Compound  Space group  Theory  Result
Co1 Ge2 Pd1 Y1  I-4m2, No. 119  r²SCAN  largest spin magnetic moment in an atom-centered sphere 1.56 μ_B
Ga1 La2 Pt4 Zn3  P-4m2, No. 115  r²SCAN  occupation n_3d per Zn atom 9.9; normalized first moment of the occupied Zn 3d projected density of states about E_F -7.42 eV; occupation n_4s per Ga atom 1.3; normalized first moment of the occupied Ga 4s projected density of states about E_F -6.67 eV; occupation n_4p per Ga atom 2.3; normalized first moment of the occupied Ga 4p projected density of states about E_F -3.41 eV
Cd1 S14 Si2 Y6  P3, No. 143  r²SCAN  occupation n_4d per Y atom 1.7; occupation n_4d per Cd atom 10; VBM-referenced center of mass of the occupied Cd 4d partial DOS -7.78 eV; occupation n_3p per Si atom 2.2; occupation n_3p per S atom 4.8; VBM-referenced center of mass of the occupied S 3p partial DOS -2.27 eV
Sr2MgPt7P3  I-4m2  r²SCAN  abs. cross section per particle volume (small sphere in water, 400–700 nm) 19 μm²/μm³; abs. cross section per particle volume (small sphere in water, 700–1350 nm) 3.9 μm²/μm³
Cr1 O6 Pa1 Ti1  P-31c, No. 163  r2SCAN+U  Cr spin moment magnitude (with SOC) 2.52 μ_B; total spin magnetization with SOC 3.00 μB per formula unit
Cl1 Ga1 S1  Pmn2_1, No. 31  r2SCAN+rVV10 shifted to the HSE06 gap  refractive index along the a axis at 589 nm 2.14; refractive index n_b at 589 nm 2.08; refractive index n_c at 589 nm 2.13
Co2 P2 Y1  P-3m1, No. 164  r²SCAN  V_zz(P) -0.74 ×10²¹ V/m²; EFG asymmetry parameter η at the P site 0.00
Ag3 Mg2 O16 P5  P2/c, No. 13  r²SCAN  average Ag Bader charge 0.73 e; average Mg Bader charge 1.79 e; average P Bader charge 3.88 e; average O Bader charge -1.57 e
Ca2 Pt1 Si2  P4/mbm, No. 127  r²SCAN  N_3d(E_F) of Ca in states/(eV·Ca atom) 0.51; N_5d(E_F) of Pt in states/(eV·Pt atom) 0.16; N_3p(E_F) of Si in states/(eV·Si atom) 0.14
Ag5 Eu1 Mg1  I-4m2, No. 119  r²SCAN  Drude plasma energy ħΩ_p 4.64 eV; root-mean-square Fermi velocity 6.20 ×10⁵ m/s; bulk resistivity × electron mean free path 15.8 ×10⁻¹⁶ Ω m²; lowest plasma frequency ω_p 4.38 eV; maximum plasma energy ħω_p 4.76 eV; figure of merit ρλ along the optimal transport axis 15.5 ×10⁻¹⁶ Ω m²
Br2 Ce1 La1 O2  P4mm, No. 99  r2SCAN+rVV10  occupation n_5d per La atom 1.2; VBM-referenced center of mass of the occupied La 5d partial DOS -5.06 eV; occupation n_4f per La atom 0.2; VBM-referenced center of mass of the occupied La 4f partial DOS -4.14 eV; occupation n_5d per Ce atom 1.2; VBM-referenced center of mass of the occupied Ce 5d partial DOS -5.03 eV
Ni3In  Pm-3m  r²SCAN  V_zz(Ni) -0.70 ×10²¹ V/m²; EFG asymmetry parameter η at the Ni site 0.00; abs(C_Q) for Ni 2.74 MHz; highest Ni NQR frequency 1.37 MHz; V_zz(In) 0.00 ×10²¹ V/m²
Ge1 Ni1 V2  P4/mmm, No. 123  r²SCAN  imaginary dielectric function ε_2 (interband only) at 0.5 eV 46; imaginary dielectric function ε_2 (interband only) at 0.75 eV 36; imaginary dielectric function ε_2 (interband only) at 1 eV 31; imaginary dielectric function ε_2 (interband only) at 1.25 eV 28; imaginary dielectric function ε_2 (interband only) at 1.5 eV 27; imaginary dielectric function ε_2 (interband only) at 2 eV 26
Al1 In1 Sr2  P4/mmm, No. 123  r²SCAN  CIE 1976 lightness 81; CIELAB a* 2; b* -6; colour coordinate C* (CIELAB) 6
Hg1 In2 Te2  P2_1/m, No. 11  r2SCAN+rVV10  Hg–In nearest-neighbor distance 2.92 Å; In–Te nearest-neighbor distance 2.98 Å
Ba2 Mn1 Te5 Zr1  Cmc2_1, No. 36  r2SCAN+rVV10  computed energy band gap 0.4 eV
La3Ir8Sn  R3m  r²SCAN  resistivity × MFP, worst axis 20.2 ×10⁻¹⁶ Ω m²
PtPuBr6  C2/m  r2SCAN+rVV10  density of states effective mass for electrons 9.0 m₀; electron effective density of states (Nc) at 300 K 6.8e+20 cm^-3; gap to the next-higher conduction band in the same spin channel 0.10 eV; hole mass 1.9 m₀; m_h* (DOS) 13 m₀; effective DOS N_v (T = 300 K) 1.1e+21 cm^-3
Mg6MnSe8  Fm-3m  r²SCAN  m_e* 0.66 m₀
Ca2Pd3PtAs4  P-4m2  r²SCAN  width of the hyperbolic frequency range 0.00 eV; average interband contribution to Im(ε) in the 800–2500 nm range 41
Br3 Cl3 Mo1 Rb1  Cm, No. 8  r2SCAN+U+rVV10  volume per atom 32 Å^3/atom
Co1 Sc3 Sn3  C2/m, No. 12  r²SCAN  Co spin moment magnitude (with SOC) 1.19 μ_B
Cr1 Mg1 Pd14  P4/mmm, No. 123  r²SCAN  C11 255 GPa; C12 99.3 GPa; C13 151 GPa; C33 208 GPa; C44 75.5 GPa; C66 27.7 GPa
H6 K2 O6 Ti1  R-3, No. 148  r2SCAN+rVV10  density of states effective mass for electrons 41 m₀; electron effective density of states (Nc) at 300 K 6.5e+21 cm^-3; gap to the next-higher conduction band 0.29 eV; hole mass 6.2 m₀; m_h* (DOS) 5.7 m₀; effective DOS N_v (T = 300 K) 3.4e+20 cm^-3
K2 Mo1 O8 P1 Yb1  Ibca, No. 73  r²SCAN  occupation n_3p per K atom 6.0; VBM-referenced center of mass of the occupied K 3p partial DOS -11.32 eV; occupation n_5d per Yb atom 1.1; VBM-referenced center of mass of the occupied Yb 5d partial DOS -3.42 eV; occupation n_4f per Yb atom 13; VBM-referenced center of mass of the occupied Yb 4f partial DOS -1.25 eV
Ba1 S16 Ti10  P-1, No. 2  HSE  computed energy band gap 0.5 eV
SrMgPd2  R-3m  r²SCAN  elastic shear modulus 24.5 GPa; Young's modulus 62.6 GPa; Poisson's ratio ν 0.28; calculated density 5.82 g cm⁻³; bulk modulus −V(∂P/∂V) 45.9 GPa; A_U 0.40
Cu2ZrTeSe2  C2/m  r²SCAN  hole effective mass along the b axis 0.27 m₀; hole effective mass m_h* at 10° to the [10−1] axis 2.6 m₀; hole effective mass at 29° from the normal to the ab plane 2.9 m₀
Ca1 Mg14 Zr1  P-6m2, No. 187  r²SCAN  V_zz(Ca) 2.02 ×10²¹ V/m²; EFG asymmetry parameter η at the Ca site 0.00; abs(C_Q) for Ca 1.99 MHz; highest Ca NQR frequency 0.426 MHz; V_zz(Zr) 3.25 ×10²¹ V/m²; EFG asymmetry parameter η at the Zr site 0.00
Ba3 S8 Ta2  R-3m, No. 166  r2SCAN + spin-orbit coupling  valence-band spin splitting 0.00 meV; linear spin-splitting coefficient for holes 0.00 eV Å; CB spin splitting 0.00 meV; spin-splitting coefficient α_CB 0.00 eV Å
Ba1 Mn1 O6 Te1  P312, No. 149  r2SCAN+U  Mn spin moment magnitude (with SOC) 2.63 μ_B
Li2 Pt3 S4  P2_1/c, No. 14  r²SCAN  occupation n_5d per Pt atom 8.7; VBM-referenced center of mass of the occupied Pt 5d partial DOS -2.58 eV; occupation n_3p per S atom 4.6; VBM-referenced center of mass of the occupied S 3p partial DOS -3.65 eV